* murdochite-type MnMg6O8: r2SCAN+U mean linear thermal expansion (100 K) 1.9 ppm/K, mean linear thermal expansion (200 K) 6.8 ppm/K, mean linear thermal expansion (300 K) 9.4 ppm/K, mean linear thermal expansion (400 K) 10.7 ppm/K, mean linear thermal expansion (500 K) 11.4 ppm/K, mean linear thermal expansion (700 K) 12.1 ppm/K
* B82-AlZr2: r2SCAN meta-GGA rms displacement along one axis at 298 K (Zr) 0.078 Å, rms displacement along one axis at 298 K (Al) 0.083 Å
* BaCa4Co2N4 (P4/ncc), at 300 K: r2SCAN meta-GGA cubic forces at classical thermal displacements percent of harmonic 20, four phonon percent of heat carrying phonons scattering 5, tunnelling percent of conductivity 10
* InLaO3 (P6_3/mmc), electrons: r2SCAN+SOC Seebeck coefficient at 900 K (doping 1e+18 per cm³) -524 μV/K, Seebeck coefficient at 900 K (doping 1e+19 per cm³) -328 μV/K, Seebeck coefficient at 900 K (doping 1e+20 per cm³) -148 μV/K